Simulation summary

## hydroxylated monoclinic-HfO2(001) slab with 7.6 nm⁻² bridging OH, one impact of a neutral 25 eV Ar atom, incident along the normal, aimed at a point 0.1 Å from the highest Hf atom, on a line that passes 1.83 Å from O at the top and 1.78 Å from O 0.3 Å below the top, slab at 0 K
r2SCAN molecular dynamics results
remark: one trajectory, not a mean
final kinetic energy Ek of the atoms left behind after a 137 fs simulation: 4.70 eV
end-of-run PE gain (after 137 fs): 8.20 eV
E_diss (damping into the surrounding solid, end of the 137 fs run): 0.20 eV

## reaction Ti(CH3CH(CH3)O)4* + H* → Ti(CH3CH(CH3)O)3* + CH3CH(CH3)OH* on Si/Ti-terminated Ti5Si3(0001)
r2SCAN+rVV10//rev-vdW-DF2 results
remark: this method puts whole depositions too far uphill; run without spin, with rev-vdW-DF2's change with spin added; the program warned about an electronic state
surface reaction energy ΔE, each adsorbate in its own cell: 1.43 eV

## elementary step Al(N(CH3)2)F* → N(CH3)2* + AlF* over RuAl(110) (Al/Ru-terminated)
RPBE//rev-vdW-DF2 results
remark: this method puts whole depositions too far uphill
surface reaction energy ΔE, each adsorbate in its own cell: 0.41 eV

## β-Si3N4, carbon–carbon defect pair (C_Si–C_Si), net spin 1 μB at charge +1 and 0 μB at charge 0, in a metastable form at charge +1
HSE06 results
remark: the pair isn't bound at some charges
(0/+1) level relative to the valence band maximum: 0.70 eV
(0/+1) level's depth below the conduction band minimum: 5.07 eV

## amorphous In-Ga-Zn oxide (In:Ga:Zn = 3:2:1), Zn atom (bonded to 4 O; 2.94 Å from the defect) at an O vacancy (charge +2; the missing O was bonded to 2 In, 1 Ga and 1 Zn; nearest metals In at 2.4 Å, In at 2.5 Å, Ga at 2.6 Å, Zn at 2.9 Å and Zn at 3.0 Å)
HSE06 on r2SCAN geometries results
remark: such values missed their lab check; a learned potential made the glass
QCC C_Q for Zn-67: 27.9 MHz

## reaction O2* → 2 O* on Ru(10-15) precovered with 2.2 tmm per nm², 1.35 nm² cell, tmm: trimethylenemethane
harmonic transition-state theory on optB88-vdW//rev-vdW-DF2 results
remark: the same calculation in rev-vdW-DF2 missed its lab check on clean surfaces' barriers; the layer rearranges into a lower form than its reference; an adsorbed state may be short-lived; it may split as it lands; counts from the reactant's rearranged layer; the search may have missed a lower arrangement of the layer; no saddle was found on the path
log₁₀ of the forward rate constant kf (s⁻¹) at 200 °C: 13.0
log₁₀ of the forward rate constant kf (s⁻¹) at 300 °C: 13.0
log₁₀ of the forward rate constant kf (s⁻¹) at 400 °C: 13.1

## Si-Si bond oxidation of Si(OH)3-Si(SiH3)(GeH3)2 (SiGe cluster model) by HO2⁻ in aqueous solution, 3 further explicit waters, etchant at 1 mol/L, multistep oxidation
ωB97M-V/C-PCM//B3LYP-D4 results
remark: this method missed its lab check
Gibbs free energy of activation ΔG‡ at 25 °C for the greatest climb from the reactants or any previously reached minimum: 33.8 kJ mol⁻¹
log10 of the Eyring rate constant per bond (s⁻¹) at 25 °C and 1 M etchant: 6.9

## Sb in place of one Si atom 0.6 Å below the Si-terminated hexagonal MoSi2(10-11) surface
rev-vdW-DF2 results
vertical position of Sb above the clean surface's outermost atoms: 0.01 Å
Sb displacement from the ideal lattice site: 0.59 Å
nearest-neighbor Sb–Si distance: 2.75 Å
nearest-neighbor Sb–Mo distance: 2.83 Å
Sb Bader charge: 0.03 e
maximum host-atom displacement: 0.09 Å

## perovskite SrZrO3 with 1 Sc and 1 Ta both substituting for Zr per 8 formula units, lowest arrangement found, stress-free, space group P-1
HSE06 on r2SCAN+rVV10 geometries results
remark: not checked against measurements
calculated bandgap: 4.9 eV

## gas-phase proton-transfer reaction MoOCl3 + HCOOH → MoO(HCOO)Cl2 + HCl
PW6B95-D3(BJ)//ωB97X-D3(BJ) results
remark: the same calculation in ωB97M-V missed its lab check on transition metals' reaction enthalpies
enthalpy of reaction at 298 K: -17.7 kJ mol⁻¹

## subsurface F_i in PtSi(011) (Si termination), axes b < a < c, the most weakly bound atom of an adsorbed layer of 5.1 F atoms/nm² (4 per cell), with the others left on the surface, most stable site 2.37 to 4.73 Å deep
rev-vdW-DF2 results
frozen-host frequency of the lowest-lying of the three vibrational modes of the fluorine atom: 175 cm-1
median of the three fluorine vibration frequencies in the rigid-lattice approximation: 260 cm-1
ν_max(F) (highest of 3 modes, fixed host): 611 cm-1

## van der Waals heterostructure of monolayer GaSe on polar monolayer In2Te3 (α-In2Se3 structure), 2×2 on √3×√3 cells, rotated by 30°, the polar layer strained to fit, as the polar layer's dipole switches from away from GaSe to toward it
HSE06-D3(BJ) on r2SCAN+rVV10 geometries results
remark: not checked against measurements
energy difference per unit area (final minus initial): 0.78 meV/Å²
change in electrostatic potential discontinuity (vacuum above the slab minus vacuum below it): 1.995 V

## VSi2 (vanadium silicide) in P6222, free-standing 0.74 nm thick (10-11) film, 16 atomic layers, both faces Si-terminated and cut 0.60 Å above the next Si layer, 300 K, current along [1-210]
r²SCAN results
remark: not checked against measurements; magnetic here, unlike the bulk, perhaps spuriously; functionals differ widely on its moments
ballistic conductance per unit width for a Fermi level shift of -0.2 eV: 2.76 G₀/nm
ballistic conductance per unit width for a Fermi level shift of -0.1 eV: 2.34 G₀/nm
ballistic conductance per unit width for a Fermi level shift of +0.1 eV: 2.31 G₀/nm
ballistic conductance per unit width for a Fermi level shift of +0.2 eV: 2.29 G₀/nm

## Hf(N(CH3)2)4(NH2)(ads) → Hf(N(CH3)2)4(ads) + NH2(ads) on the Hf/N-terminated HfN(100) surface
harmonic transition-state theory on rev-vdW-DF2 results
remark: this method missed its lab check on barriers
log₁₀ of the forward rate constant kf (s⁻¹) at 200 °C: 2.4
log₁₀ of the forward rate constant kf (s⁻¹) at 300 °C: 4.3
log₁₀ of the forward rate constant kf (s⁻¹) at 400 °C: 5.7
lg(k_rev/s⁻¹) at 300 °C, site-normalised, unit coverages: 8.9

## cobalt at a Σ3 (112)[1-10] symmetrical tilt grain boundary in face-centered cubic iridium, substituting for Ir, 2.76 solute atoms per nm²
PBEsol results
remark: the functionals differ on the solute's moment
Co dopant magnetic moment: 1.28 Bohr magnetons

## amorphous In-Ga-Zn oxide (In:Ga:Zn = 1:2:1), In atom (bonded to 6 O; 2.70 Å from the defect) at interstitial H (charge -1; as a hydroxyl; nearest metals Zn at 2.3 Å, Ga at 2.6 Å, In at 2.7 Å, In at 2.7 Å and In at 2.8 Å)
LAK on r2SCAN geometries results
remark: such values missed their lab check, which had only other elements; a learned potential made the glass; metals trap two of the electrons, and in HSE06 such forms are almost never as stable as charge +1; includes a lasting rearrangement of the glass
QCC C_Q for In-115: 219 MHz

## intermetallic Al3Ir in P63/mmc, free-standing 0.6 nm diameter [2-1-10] nanowire, 8 atoms per repeat, as Al6Ir2, 300 K, current along the wire
PBEsol on rescaled r2SCAN geometries results
remark: not checked against measurements
G_ball (ΔEF = -0.2 eV): 3.11 G₀
G_ball (ΔEF = -0.1 eV): 3.04 G₀
G_ball (ΔEF = +0.1 eV): 3.00 G₀
G_ball (ΔEF = +0.2 eV): 3.01 G₀

## amorphous mixed oxide of indium, gallium and zinc in the atomic proportions 1:1:4, O atom (of those within 4 Å) whose 1s level changes most at an O vacancy (charge +2)
r2SCAN ΔSCF results
remark: not checked against measurements; a learned potential made the glass; without the cell's charged background, about 0.2 eV higher per unit of positive charge; some sites include a lasting rearrangement of the glass
site-averaged O 1s CLS (24 sites, site BE minus mean O BE in the defect-free film): 0.38 eV
minimum ΔEB(O 1s) over 24 sites, referenced to the mean for O in the defect-free film: -0.69 eV
O 1s BE shift vs. the defect-free film's O mean (highest of 24 sites): 1.28 eV
ΔEB(O 1s) averaged over the 4 sites with a first coordination shell of 1 Ga and 3 Zn, measured from the mean O value in the film without defects: 0.61 eV
mean shift in O 1s core-electron binding energy (ΔCEBE) across the 5 sites whose first coordination shell is 1 In, 1 Ga and 1 Zn, measured from the O average in the defect-free film: 0.20 eV
O 1s XPS binding-energy shift from the element's average in the defect-free film (mean over the 4 sites 4-fold coordinated by Zn): 0.34 eV

## α-cristobalite SiO2(101) with 4.9 single silanols per nm², band of the skeletal bend at CH bonded to two C and Mg (the lower in wavenumber of 2 such; 2 modes per cell) at the reacting site after the step O-SiMe3* + MgCp2 → O-Mg(C5H5)* + Si(C5H5)Me3 (earlier: SiMe3(NMe2) binds at O-H and loses NMe2 as HNMe2), 1.6 nm² cell
rev-vdW-DF2 results
remark: such values missed their lab check in r2SCAN+rVV10; the product may have lower forms
harmonic band position averaged over modes with intensities as weights: 623 cm-1

## adsorbed HCO on Al-terminated NiAl(100)
rev-vdW-DF2 results
shortest C-Al distance (adsorbate C, surface Al): 2.04 Å
shortest O-Al distance (adsorbate O, surface Al): 1.90 Å
d(C–H) in the adsorbate: 1.10 Å
d(C–O) in the adsorbate: 1.54 Å

## the aqueous cleavage of the Si-Ge bond of Si(OH)F2-GeH3 (a cluster model of SiGe) by HF2⁻, 3 further explicit waters, etchant at 1 mol/L, associative path
r2SCAN-D4/SMD//B3LYP-D4 results
remark: this method missed its lab check; ωB97M-V's barriers for Ge and SiGe are far above those from measured etch rates
Gibbs free energy of activation ΔG‡ at 25 °C for the greatest climb from the reactants or any previously reached minimum: 37.3 kJ mol⁻¹
log10 of the Eyring rate constant per bond (s⁻¹) at 25 °C and 1 M etchant: 6.3

## clean AlAs(110), band of the skeletal bend at C bonded to As and three C (mixed with the rock of CH3 bonded to C; the lower in wavenumber of 2 such; 2 modes per cell) at the reacting site after the step AsH2C(CH3)3(g) → AsHC(CH3)3* + H* (at two bonded surface atoms (bare Al and bare As)), 1.4 nm² cell
r2SCAN+rVV10 results
remark: the product may have lower forms
assigned motion's contribution to the vibrational band: 64 %

## the aqueous cleavage of the Si-O bond of Si(OH)3-OAs(OH)2 (a cluster model of arsenic-doped oxide) by H2PO4⁻, 3 further explicit waters, etchant at 1 mol/L, associative path
B3LYP-D4/C-PCM results
remark: this method missed its lab check
Gibbs free energy at 25 °C of the upper point relative to the lower point (points taken from the ωB97M-V barrier): 51.9 kJ mol⁻¹

## the gas-phase dissociative ionization e⁻ + WCl5(NMe3) → WCl4(NMe3) + Cl⁺ + 2 e⁻
r2SCAN-D4//ωB97X-D3(BJ) results
remark: not checked against measurements
0 K thermochemical limit for the reaction: 15.76 eV

## (111) face of bare platinum, ordered monolayer of the carboxylic acid C12H24O3 (R-COOH → RCOO* + ½ H2, R = 11-hydroxyundecyl), 5 molecules per nm², 1 per cell
r2SCAN+rVV10 on rev-vdW-DF2 geometries results
remark: this kind of calculation missed its lab check; such changes were mostly too negative
work function change upon coating: -2.94 eV

## 4H-SiC in P63mc, fluorine–beryllium defect pair (F_i–Be_Si), in its lowest form at each charge
HSE06 results
remark: not checked against measurements
(-1/0) level relative to the valence band maximum: 1.06 eV
dε(0/-1)/dP, referenced to the VBM: -5 meV/GPa
pressure coefficient of the depth of the (0/-1) charge transition level below the conduction band edge: 7 meV/GPa

## hexagonal GaN, phosphorus–fluorine defect pair (P_N–F_N), charge +1, spin 1/2, about C1 symmetry, nucleus: N with 4 Ga at 1.92 to 1.96 Å, 3.43 Å from the atom with the most spin, mean of 2 alike
r2SCAN on HSE06 geometries results
remark: this charge is never the stable one; in a test radical the isotropic part was over 25% off the all-electron value
isotropic part of the nitrogen-14 hyperfine tensor: 20.6 MHz
¹⁴N dipolar HFCC A_dip (A∥ = A_iso + 2A_dip): 2.97 MHz

## water-induced Mo–O bond scission in aqueous MoO2(OH)-OMoO2OH (a molecular model of MoO3), no further explicit waters, etchant at 1 mol/L, hydrolysis
ωB97M-V/SMD//B3LYP-D4 results
remark: this method missed its lab check; the change with temperature is unreliable; the metal has fewer neighbors than in many solids, so may react far more easily than its film; the metal may hold too few waters; ωB97M-V's barriers on metals are below measured ones; forms with a further bridge, which can be much lower, were left out
Gibbs free energy of activation ΔG‡ at 80 °C for the greatest climb from the reactants or any previously reached minimum: 38.0 kJ mol⁻¹
base-10 logarithm of the per-bond Eyring rate (s⁻¹) in neat water at 80 °C: 7.2
Gibbs free energy of activation ΔG‡ at 160 °C for the greatest climb from the reactants or any previously reached minimum: 46.0 kJ mol⁻¹
base-10 logarithm of the per-bond Eyring rate (s⁻¹) in neat water at 160 °C: 7.4

## O interstitial near the SiO2/4H-SiC(1-100) interface, 0.1 Å into the amorphous SiO2 from interface 2, bonded to 3 Si at charge +2, bonded to 2 Si at charge -2
HSE06 results
remark: one site in one model; its rebonding leaves an atom further out short of a bond; this method missed its lab check
isotropic C-13 hyperfine coupling of the atom with the most spin at charge state -1: 62.3 MHz

## bare Re(0001), reaction N2H4 → NH2* + NH2* (dissociative adsorption), 1.05 nm² cell
r2SCAN+rVV10 results
remark: this method missed its lab check on barriers
activation energy from the adsorbed state: 0.39 eV
transition state energy with respect to the isolated reactants: -1.34 eV
reverse barrier: 2.47 eV

## SiO2/GaN system (polar GaN orientations), O atom (bonded to 2 Si at 1.60 to 1.62 Å with an angle of 153°; 3.3 Å from the defect's centre; 3.0 Å into the amorphous SiO2 from the interface at the Ga face (0001) of GaN) at a Ga dangling bond (backed by three N) with added F (charge 0; at the interface at the Ga face (0001) of GaN) in a stack
r2SCAN ΔSCF on HSE06 geometries results
remark: atoms' shifts narrowly missed their lab check; one small model of the interface
O 1s binding energy shift with respect to the same atom without the defect: -0.21 eV

## Ruddlesden-Popper phase Ba4Ti3O10, (001) film at -2% biaxial strain, space group I4/mmm, the ideal Ruddlesden-Popper cell's axes a ≤ b
LDA results
remark: not checked against measurements
lattice constant a: 3.871 Å
length of lattice vector b: 3.871 Å
length of lattice vector c: 29.234 Å
V per formula unit: 219.06 Å3
mean interoctahedral B–X–B bond angle: 179.6 °